rock-salt caesium bromide by GGA-PBEsol => G_VRH 5.68 GPa, Hill-averaged Young's modulus 14.81 GPa, elastic modulus C11 30.06 GPa, elastic modulus C12 3.81 GPa, elastic modulus C44 2.99 GPa; vs observed: CsBr (CsCl type, Pm-3m): shear modulus = 8.9 GPa (single crystal, 286 K, Hill average of single-crystal constants, ultrasonic pulse); CsBr (Pm-3m): Young's modulus = 22 GPa